DFT results

monoclinic NaN5 (C2/c, No. 15); r2SCAN+rVV10; formation energy from the elements 0.0 eV/atom
monoclinic W5Si3Te3Se7S6 (Pm, No. 6), gap: HSE06, wavelength: 589, thickness: 500; r2SCAN+rVV10 with independent particles and HSE06's gap, where absorption reaches 1 per μm; absorption onset (α = 1 μm⁻¹) 1.85 eV